Within ωB97M-V//r²SCAN+rVV10, the reaction C5H9O2* + H* → tBuCOOH at a full inhibitor layer of pivalic acid (bound by tBuCOOH + OH* → C5H9O2* + H2O; 2.8 per nm²) on a-SiO2 with a surface OH coverage of 4.1 per nm² (1.45 nm² surface unit cell) (remark: r2SCAN+rVV10 missed its lab check on layers' densities and losses; an approximate top, which may be no true saddle; an unconfirmed saddle; one patch of a glass that a learned potential made; the saddle covers only part of the step; the slab has a lower form) is found to have an activation energy E_a of 1.27 eV. Within r²SCAN+rVV10, the reaction SiH3* + H* → SiH2* + H2(g) (elimination from an adsorbed fragment; the group's H leaves with the other site's H) at two neighbouring atoms of a step's edge (Si-SiH3 and Si-H) on otherwise H-passivated Si(001)-2×1 surface with non-rebonded SB steps (surface cell area 4.73 nm²) (remark: not checked against measurements) is found to have a barrier height of 2.59 eV. Within RPBE//r²SCAN+rVV10, the reaction PH3(g) → PH2* + H* (dissociative adsorption; PH2 goes to the Si atom and H to the Ge atom) at the two atoms of one dimer (bare Si and bare Ge) on otherwise H-terminated Si(001)-(2×1) (surface cell area 2.36 nm²) (remark: r2SCAN+rVV10 missed its lab check on barriers) is found to have an activation energy from the adsorbed state of 0.72 eV, a transition-state energy relative to the separated reactants of 0.08 eV and an activation energy for the back reaction of 1.53 eV. The reaction O-H* + HfCl4 → O-HfCl3* + HCl (first ligand exchange) on β-Si3N4(0001) surface with 6.0 OH/nm² and 6.0 NH/nm² (surface cell area 1.50 nm²) was studied in rev-vdW-DF2//r²SCAN+rVV10 (remark: r2SCAN+rVV10 missed its lab check on barriers; a lower path may exist), where its activation energy from the adsorbed state equals 1.11 eV, its transition-state energy relative to the separated reactants equals 0.29 eV, its reverse activation barrier with an intermediate as starting state equals 0.54 eV and its overall activation energy, largest rise from any state to a later one, with desorption included equals 1.25 eV.